Calculated properties

Q: What does DFT-PBE give for Ti8Si5Ge3 (space group Cm) (at 8 GPa)?
A: The lattice parameter along the a axis is 9.752 angstrom, the length of lattice vector b is 7.730 angstrom, the c is 6.508 angstrom, the calculated density is 5.246 g cm⁻³, the mean distance to the closest neighbouring atom is 2.494 angstrom and the shortest Ti–neighbor distance in the first coordination shell is 2.469 angstrom.

Q: What does DFT-PBEsol give for Al4PAs2Sb (space group Pm)?
A: The lattice parameter along the a axis is 5.731 angstrom, the length of lattice vector b is 4.065 angstrom, the c is 8.140 angstrom, the calculated density is 3.595 g cm⁻³, the mean distance to the closest neighbouring atom is 2.448 angstrom and the β (conventional cell) is 90.02 degrees.

Q: What does rev-vdW-DF2 give for CuSn3O4 (space group P4mm) (-0.5% biaxial strain in the (001) plane)?
A: The lattice parameter along the a axis is 3.825 angstrom, the c is 9.116 angstrom, the calculated density is 6.021 g cm⁻³, the mean distance to the closest neighbouring atom is 2.130 angstrom, the shortest Sn–neighbor distance in the first coordination shell is 2.236 angstrom and the maximum first-shell bond length around tin is 2.253 angstrom.

Q: What does DFT-PBEsol give for MgPd6Au (space group P4/mmm)?
A: The lattice parameter along the a axis is 3.912 angstrom, the c is 7.851 angstrom, the calculated density is 11.88 g cm⁻³ and the mean distance to the closest neighbouring atom is 2.757 angstrom.